DFT results

crystal & symmetry & system & method & V/N [Å3/atom] \\
\hline
IrPtAg2Al4 & No. 99 & ε_[100] = -1.5%, uniaxial & r2SCAN & 15.1 \\
Cu3AsSe4 & I-42m & +1.5% biaxial strain in the (110) plane & PBEsol & 21.3 \\